Computed values

ordered Sr0.5Ca0.5Zn2 (Imm2)
functional: r²SCAN
compression modulus: 44 GPa

Cs2Au2UTe4 (C2/m)
functional: r²SCAN+rVV10
U spin moment magnitude (with SOC): 2.12 Bohr magnetons

CeLiNa2Br6 (P21/c)
functional: HSE
calculated band gap E_g: 4.82 eV

Au2Pd6Y (P42/mnm)
functional: r²SCAN
mean imaginary dielectric constant ε₂ due to interband transitions at wavelengths of 800 to 2500 nm: 32